Compound  Space group  Case  Functional  Result
WGeSi  -  (100) slab, about 8 Å thick, with Ta for the outermost Ge  DFT-PBE  density of electronic states g(E) within roughly 0.2 eV on either side of the Fermi level 0.689 states/eV per atom
orthorhombic Fe<sub>3</sub>Co<sub>2</sub>(010) surface  Fmmm, No. 69  3.9 Å film  DFT-r2SCAN  density of electronic states g(E) within roughly 0.2 eV on either side of the Fermi level 0.729 states/eV per atom; spin polarization near E<sub>F</sub> -64.49 %; maximum spin magnetic moment on a single atom 2.893 μB
Fe2Co  Fmmm  (010) surface, 6.0 Å film  DFT-PBEsol  density of electronic states g(E) within roughly 0.2 eV on either side of the Fermi level 0.889 states/eV per atom; spin polarization near E<sub>F</sub> -56.13 %; maximum spin magnetic moment on a single atom 2.684 μB
D022 NbAl<sub>3</sub>  -  -  DFT-PBEsol  density of electronic states g(E) within roughly 0.2 eV on either side of the Fermi level 0.133 states/eV per atom